Computed values

## bare Ru(0001), reaction HfI4 → HfI3* + I* at a full inhibitor layer of ethanol (bound by EtOH → C2H5O* + ½ H2; 5.7 per nm²), 1.57 nm² cell
optB88-vdW//r2SCAN+rVV10 results
remark: not checked against measurements; a product has no bond to the surface, and might desorb; includes a rearrangement of the surface; other bonds change too; the inhibitors move aside, over an unknown barrier
reaction energy before product desorption, relative to the separated reactants: -3.60 eV

## surface reaction C2H5_ads → CH3_ads + CH2_ads over Mo(110)
RPBE//rev-vdW-DF2 results
remark: not checked against measurements
reaction energy at infinite separation of the adsorbed species: -0.28 eV

## amorphous SiO2 with 4.1 OH per 100 Å² of surface, reaction O-H* + SiH(NMe2)3 → O-SiH(NMe2)2* + HNMe2 (SiH(NMe2)3 = tris(dimethylamino)silane), 1.45 nm² cell
rev-vdW-DF2//r2SCAN+rVV10 results
remark: not checked against measurements; one patch of a glass that a learned potential made; the slab has a lower form
reaction energy before product desorption, relative to the separated reactants: -1.13 eV
overall energy change of reaction from isolated reactants to isolated products: -0.92 eV
ΔE_des (gaseous product): 0.21 eV